Calculated properties

## amorphous InGaZnO4 (cooled at 270 K/ps), Ga atom (bonded to 4 O; to 5 O without the defect; 2.35 Å from the defect) at an O vacancy holding one H (charge +1; as H on metal; the missing O was bonded to 2 In and 2 Ga; nearest metals Ga at 1.8 Å, In at 2.1 Å, Ga at 2.3 Å, In at 2.5 Å and In at 3.6 Å)
r2SCAN results
remark: such values missed their lab check; a learned potential made the glass
⁷¹Ga NMR quadrupolar coupling parameter C_Q: -13.9 MHz
quadrupole asymmetry parameter η: 0.59

## Ti-doped tetragonal HfO2 (P42/nmc) with 6.25% of the cation sites substituted, clamped to the polar phase's (001) plane at 0% biaxial strain, in its own lowest orientation, one quasi-random Hf30Ti2O64 cell
LDA results
remark: not checked against measurements; the tetragonal cell is distorted, and is tetragonal only on average
mean optical dielectric constant: 5.26

## wurtzite GaN in P63mc, Sr on Ga's site, net spin 1 μB at charge 0 and 0 μB at charge -1
HISS results
remark: such values missed their lab check
vertical emission energy for radiative capture of an electron by the defect in charge state 0: 2.17 eV
vertical absorption energy for exciting an electron from the defect at charge -1 to the conduction band: 3.64 eV
vertical photoluminescence energy for hole capture at charge -1: 0.41 eV
vertical absorption energy for exciting a valence band electron to the defect at charge 0: 1.89 eV

## SiHCl3 adsorbed on Si(111), with one H on each top Si atom, coverage 0.87 per nm², intact
r2SCAN+rVV10 results
remark: not checked against measurements
electronic adsorption energy ΔE_ads, exothermic negative: -0.25 eV